First-principles data

Within BEEF-vdW on rev-vdW-DF2 geometries, an ordered monolayer of C6H6O (R-OH → RO* + ½ H2, R = phenyl) on bare Ni(111) substrate (molecular coverage 3.21 nm⁻², 1 per periodic cell) (remark: not checked against measurements; uncertain by about 0.2 μB) is found to have a coating-induced spin moment change of the ferromagnetic slab of -0.4 μB per molecule.